First-principles data

Calculations on KRh₃Te₃ (space group Immm) with r2SCAN+rVV10 yield a heat of formation of -0.43 eV atom⁻¹.
With DFT-r2SCAN, we obtain for Chevrel-phase YMo₆S₈ a heat of formation of -1.06 eV atom⁻¹.
With a study of an altermagnet's splitting in HSE06 (with r2SCAN's k-mesh correction), we obtain for NaPbCu₂F₇ (space group Cc) (remark: from a coarse k-mesh) an average altermagnetic spin splitting (HSE06) of 0.041 eV.
Calculations on CsLi₃Cd₂Se₄ (space group P3m1) with DFT-HSE06 yield a theoretical band gap of 1.97 eV.
Calculations on C3H3S2Br (space group Cmcm) with r2SCAN+D4 yield a heat of formation of 0.00 eV atom⁻¹.
With DFT-r2SCAN, we obtain for Ba₃Sn₂O₅S₂ (space group I4/mmm) a volumetric mass density of 6.08 g cm⁻³, a formation energy ΔEcp relative to the most competing phases of 32 meV atom⁻¹ and a cohesive energy of the solid of 5.00 eV atom⁻¹.
With DD-r2SCANH with spin-orbit coupling, we obtain for Na₂PbI₄ (space group Cmmm) a theoretical band gap of 3.74 eV.
Calculations on ZrCrAl (space group Cmcm) (double counting: fixed, kelvin: 600) with PBEsol+DMFT at 600 K with a fixed double counting yield a spectral weight on magnetic ions normalised to the total at the poorer edge of the DMFT energy gap, assigned 0 if there is no gap or a broad band sets it of 0.0 %.
With DFT-r2SCAN, we obtain for LiMn₂GaN (space group P4/mmm) a net magnetization of 0.00 μB per atom.
Calculations on Cs₂PbBr₆ (space group Fm3̄m) with HSEsol yield a net magnetization of 0.00 μB per atom.
Calculations on FeV₂Se₄ (space group P2/m) with DFT-r2SCAN yield a heat of formation of -0.77 eV atom⁻¹.
Calculations on Sc₂Mg₂Ru (space group I4/mmm) with DFT-r2SCAN yield a mean atomic volume of 20.6 Å3/atom.
With DFT-r2SCAN, we obtain for NaEuTi2O6 (space group R3) a heat of formation of -3.11 eV atom⁻¹.
With DFT-r2SCAN, we obtain for Cs2Hg3I6Br2 (space group Cm) a mean atomic volume of 46.7 Å3/atom.
Calculations on LuMoO₄(IO₃) (space group P3) with r2SCAN+D4 yield a mean atomic volume of 15.2 Å3/atom.
Calculations on RbNaCu2O4 (space group P21/m) with Slack's formula on r2SCAN+rVV10's elastic constants yield a lattice thermal conductivity at room temperature from the Slack model of 0.6 W m-1 K-1.
Calculations on galena (PbS) with DFT-HSE06 yield a theoretical band gap of 0.87 eV. Measurements on it find a band gap of 0.41 eV (direct).
With r2SCAN+rVV10, we obtain for Mg3Cd2O4(OH)2 (space group P-3m1) a mean atomic volume of 10.0 Å3/atom.
Calculations on TlV₃O₈ (space group P2₁/m) with DFT-r2SCAN yield a volumetric mass density of 4.92 g cm⁻³, a formation energy ΔEcp relative to the most competing phases of -5 meV atom⁻¹ and a cohesive energy of the solid of 5.57 eV atom⁻¹.
Calculations on Li₂MgCr₂O₈ (space group P3̄) (ion: Li, by: vacancy) with the learned potential PET-MAD (on structures that it relaxed and DFT didn't) yield a MLIP energy barrier for lithium migration via the vacancy mechanism of 0.55 eV and an Em(V_Li) for 3D percolation (MLIP) of 1.52 eV.
With r2SCAN+rVV10, we obtain for Cs₂BeMn₂Te₄ (space group P4₂/mcm) a largest atomic magnetic moment of 4.26 μ_B, a μ0M of 0.00 T and an E(lowest non-FM order) − E(FM) of -92 meV per magnetic atom.
Calculations on BaPbMn₂O₆ (space group P6₃mc) with DFT-r2SCAN yield a net magnetization of 0.00 μB per atom.
With r2SCAN+U, we obtain for MnSbO4 (space group P21/c) (remark: the magnetic order is undecided) a net magnetization of 0.67 μB per atom.
With DFT-r2SCAN, we obtain for Tc2FeBe3 (space group P63/mmc) a heat of formation of -0.27 eV atom⁻¹.